Computed values

Calculations on thermal ALD of Mo on Mo(110) from MoOCl4, then Zn(C2H5)2 (doses: 10 Pa for 2 s then 100 Pa for 10 s, with 5 s purges) with a mean-field microkinetic model on rev-vdW-DF2 (worse than guessing on published processes) (remark: this model missed its lab check; saturation is unsure, as dense layers rebuild the surface; no growth of Mo, with solid MoO2 favoured; that may be false, as this functional puts deposition too far uphill) yield a net Mo deposition per ALD cycle at 200 °C of 0.00 atoms/nm², a net Mo deposition per ALD cycle at 300 °C of 0.00 atoms/nm² and a net Mo deposition per ALD cycle at 400 °C of 0.00 atoms/nm².

With a mean-field microkinetic model on RPBE//rev-vdW-DF2 (worse than guessing on published processes), we obtain for thermal ALD, film: Mo₃Si, starting surface: Mo₃Si(110), Si-terminated, pulse sequence: Mo(C₆H₆)₂, SiHCl₃, H₂ (doses: 10 Pa for 2 s then 100 Pa for 10 s then 100 Pa for 10 s, with 5 s purges) (remark: this model missed its lab check; the model has no sink for the precursor's carbon, so any that stays limits growth; some by-products' volatility is assumed; no growth of Mo3Si; that may be false, as this functional puts deposition too far uphill) a net Mo deposition per ALD cycle at 200 °C of 0.00 atoms/nm², a net Si deposition per ALD cycle at 200 °C of 0.00 atoms/nm², a net Mo deposition per ALD cycle at 300 °C of 0.00 atoms/nm², a net Si deposition per ALD cycle at 300 °C of 0.00 atoms/nm², a net Mo deposition per ALD cycle at 400 °C of -0.0075 atoms/nm² and a net Si deposition per ALD cycle at 400 °C of 0.00 atoms/nm².